DFT results

With PET-MAD, by classical dynamics, we obtain for Cs3MgH5 (space group I4/mcm) (element: H, temperature: 600, vacancies: 2) (remark: an upper limit) a log₁₀ of the hydrogen self-diffusion coefficient (or its upper limit) from molecular dynamics with a universal machine-learning potential at 600 K with 2% of H sites vacant of -5.46 cm²/s and a base-10 logarithm of the hydrogen ion conductivity (or its upper limit) at 600 K with 2% vacancies on the hydrogen sublattice from molecular dynamics using a universal machine-learning potential of -0.67 S/cm.